Computed values

InGaZnO<sub>4</sub> (amorphous, low density, 5.24 g/cm³), Ga atom (neighbours O at 1.87, 1.96, 2.13 and 2.21 Å; nearest metal Zn at 3.02 Å; 1.76 Å from the defect) with the most spin in its sphere at an O vacancy (charge +1; the missing O was bonded to 2 Ga and 1 Zn; nearest metals Ga at 1.8 Å, Zn at 2.1 Å, Ga at 2.5 Å, In at 3.4 Å and In at 3.7 Å)
functional: LAK on r2SCAN geometries
remark: a learned potential made the glass; this form is never the stable one in HSE06
l = 0 component of the spin population in the atom's PAW augmentation sphere: 0.176 electrons
p-electron spin moment of the atom within its PAW sphere: 0.104 electrons
d-orbital spin population in the atom's PAW sphere: -0.005 electrons

non-crystalline In-Ga oxide of metal composition In:Ga = 1:5, Ga atom (neighbours O at 1.85, 1.88 and 1.91 Å; H at 1.57 Å; nearest metal In at 3.18 Å; 1.56 Å from the defect) at an O vacancy holding one H (charge 0; as H on metal; the missing O was bonded to 1 In and 2 Ga; nearest metals Ga at 1.9 Å, In at 2.1 Å, Ga at 2.1 Å, Ga at 3.1 Å and Ga at 3.6 Å)
functional: r2SCAN meta-GGA
remark: a learned potential made the glass; this form is never the stable one in HSE06
l = 0 component of the spin population in the atom's PAW augmentation sphere: 0.012 electrons
p-electron spin moment of the atom within its PAW sphere: 0.020 electrons
d-orbital spin population in the atom's PAW sphere: 0.002 electrons

non-crystalline Ga-Zn oxide of metal composition Ga:Zn = 2:1, H atom (neighbours Ga at 1.60 Å (which has 3 O), Ga at 2.00 Å (3 O); nearest O at 2.62 and 2.83 Å) at an O vacancy holding one H (charge 0; as H on metal; the missing O was bonded to 3 Ga; nearest metals Ga at 1.6 Å, Ga at 2.1 Å, Ga at 2.1 Å, Zn at 3.4 Å and Ga at 3.5 Å)
functional: LAK on r2SCAN geometries
remark: a learned potential made the glass; this form is never the stable one in HSE06
l = 0 component of the spin population in the atom's PAW augmentation sphere: 0.016 electrons

Ga<sub>2</sub>O<sub>3</sub> in the amorphous phase, Ga atom (neighbours O at 1.87, 1.88, 1.88, 1.99 and 2.07 Å; nearest metal Ga at 2.86 Å; 2.16 Å from the defect) at an O vacancy (charge +1; the missing O was bonded to 4 Ga; nearest metals Ga at 1.8 Å, Ga at 2.2 Å, Ga at 2.2 Å, Ga at 2.3 Å and Ga at 3.4 Å)
functional: r2SCAN meta-GGA
remark: a learned potential made the glass; this form is never the stable one in HSE06
l = 0 component of the spin population in the atom's PAW augmentation sphere: 0.002 electrons
p-electron spin moment of the atom within its PAW sphere: 0.001 electrons
d-orbital spin population in the atom's PAW sphere: 0.003 electrons

non-crystalline Ga-Zn oxide of metal composition Ga:Zn = 1:2, Ga atom (neighbours O at 1.89, 1.93 and 2.00 Å; nearest metal Zn at 3.09 Å; 2.67 Å from the defect) with the most spin in its sphere at an O vacancy holding one H (charge 0; as H on metal; the missing O was bonded to 1 Ga and 3 Zn; nearest metals Zn at 1.7 Å, Zn at 1.9 Å, Zn at 2.3 Å, Ga at 2.7 Å and Zn at 3.3 Å)
functional: HSE06 on r2SCAN geometries
remark: a learned potential made the glass; this form is never the stable one in HSE06
l = 0 component of the spin population in the atom's PAW augmentation sphere: 0.124 electrons
p-electron spin moment of the atom within its PAW sphere: 0.061 electrons
d-orbital spin population in the atom's PAW sphere: 0.014 electrons